Simulation summary

monoclinic hafnium(IV) oxide, substitutional sulfur impurity at the oxygen site neighboring a substitutional titanium impurity at the hafnium site, charge 0, on the O site with 4 Hf at 2.14 to 2.25 Å, atom: Hf with 6 O at 2.02 to 2.26 Å and 1 S at 2.48 Å, 2.5 Å from the defect by PBEsol ΔSCF on r2SCAN geometries (remark: such values missed their lab check, which had only other elements; the frozen core may make Hf's shifts 10 to 20% too large) → Hf 4f BE shift vs. pristine crystal -0.36 eV
monoclinic HfO2(001) on amorphous SiO2, Hf atom (bonded to 6 O at 1.97 to 2.19 Å; 2.7 Å from the defect's centre; 1.7 Å into the monoclinic HfO2 from the interface) at interstitial H (charge +1; 0.2 Å into the monoclinic HfO2 from the interface) in a stack by PBEsol ΔSCF on HSE06 geometries (remark: atoms' shifts narrowly missed their lab check; one small model of the interface; the frozen core made Hf's shifts 21% too large in test molecules) → Hf 4f CLS vs. the average BE in the defect-free m-HfO$_2$ interior 0.41 eV, Hf 4f ΔBE, initial-state part (ref. mean line inside defect-free m-HfO$_2$) 0.24 eV, final-state component of the Hf 4f CLS vs. the mean line in the interior of pristine m-HfO$_2$ 0.17 eV